Simulation summary

- PdNiGe (P31m): r2SCAN density of states within about 0.4 eV of the Fermi level 0.302 states/eV per atom
- Nb6VAl (Pm-3, cubic), molybdenum replacing vanadium, 1 out of 4: r2SCAN-L density of states within about 0.4 eV of the Fermi level 1.024 states/eV per atom
- Sr2In3 (C2/m, monoclinic), mercury replacing indium (site 1 of 3), 1 out of 18: HSE06 density of states within about 0.4 eV of the Fermi level 0.595 states/eV per atom
- Hf3InN2 (P6_3/mmc, hexagonal), cadmium replacing indium, 1 out of 6: HSE06 density of states within about 0.4 eV of the Fermi level 0.377 states/eV per atom
- Mo3ReS6Te2 (Pmm2, orthorhombic), neutral vacancy on the sulfur sublattice (site 3 of 3), 24-site supercell: HSEsol density of states within about 0.4 eV of the Fermi level 0.269 states/eV per atom
- Ba4Cu3AuAs4 (Imm2, orthorhombic): GAM density of states within about 0.4 eV of the Fermi level 0.171 states/eV per atom
- Sc2RuAgC (P4/mmm, tetragonal), iron replacing ruthenium, 1 out of 6: r2SCAN density of states within about 0.4 eV of the Fermi level 0.505 states/eV per atom, spin polarisation near the Fermi level -5.89 %, net spin moment of the cell 0.953 μB, largest spin moment on one atom 1.739 μB
- Pt3Ag5 (R-3m, rhombohedral), neutral vacancy on the platinum sublattice, 32-site supercell: HSE06 density of states within about 0.4 eV of the Fermi level 0.325 states/eV per atom
- Mo4NiCuAl10 (Pmmm, orthorhombic): PBEsol density of states within about 0.4 eV of the Fermi level 0.466 states/eV per atom
- SrCuO2 (Cmcm), In substituting for Sr, 1 in 8: r2SCAN+D3(BJ)-ATM density of states within about 0.4 eV of the Fermi level 0.227 states/eV per atom
- TiV27Co4 (I4/mmm): PBEsol density of states within about 0.4 eV of the Fermi level 1.329 states/eV per atom
- TiAl3-type Pd3In, gold replacing indium, 1 out of 8: r2SCAN density of states within about 0.4 eV of the Fermi level 0.649 states/eV per atom
- Hf2Nb2C3 (P-1): rMS-RPBEl density of states within about 0.4 eV of the Fermi level 0.313 states/eV per atom
- IrNi5PtAg (I2_12_12_1, orthorhombic): r2SCAN density of states within about 0.4 eV of the Fermi level 1.009 states/eV per atom, spin polarisation near the Fermi level -46.77 %, largest spin moment on one atom 0.921 μB
- Cu7BiO12 (Im-3), neutral Bi-on-Cu antisite (4-fold site), 40-atom cell: HISS density of states within about 0.4 eV of the Fermi level 0.238 states/eV per atom
- Ta17VN9 (Cm, monoclinic): r2SCAN+SOC density of states within about 0.4 eV of the Fermi level 0.370 states/eV per atom
- Zr4TaN4 (I4/m, tetragonal): optPBE-vdW density of states within about 0.4 eV of the Fermi level 0.333 states/eV per atom
- W2GaSi3 (P4mm): v2-sregTM density of states within about 0.4 eV of the Fermi level 0.315 states/eV per atom
- Pd3In7 (Im-3m, cubic): PBEsol density of states within about 0.4 eV of the Fermi level 0.226 states/eV per atom
- Ca4Al3Si (Pmm2), neutral Ca vacancy (next to 5 Al and 2 Si), 32-atom cell: r2SCAN+D3(BJ) density of states within about 0.4 eV of the Fermi level 0.555 states/eV per atom
- RuSn2 (I4/mcm, tetragonal), indium replacing tin, 1 out of 16: optB88-vdW density of states within about 0.4 eV of the Fermi level 0.675 states/eV per atom
- Pd3Cu13 (Amm2, orthorhombic): SCAN+rVV10 density of states within about 0.4 eV of the Fermi level 0.294 states/eV per atom
- LaPd (Pnma, orthorhombic): r2SCAN+SOC density of states within about 0.4 eV of the Fermi level 0.713 states/eV per atom
- 2H-niobium(IV) selenide (P6_3/mmc, hexagonal): rVV10 (remark: doubtful: the cells may differ in a second way, such as a distortion that only some of them made, so their differences needn't come from the stated change) density of states within about 0.4 eV of the Fermi level 0.757 states/eV per atom